DFT results

wurtzite AlN (P63mc, #186), carbon–hafnium complex (C_{N}–Hf_{Al}), charge +1, spin 1/2, about C3v symmetry, nucleus: Al with 4 N at 1.89 Å, 4.26 Å from the atom with the most spin, mean of 6 alike
functional: DD-PBE0 on HSE06 geometries
aluminum-27 nuclear quadrupole coupling eQV_zz/h: 1.11 MHz
Voronoi spin population of the atom: 0.002 electrons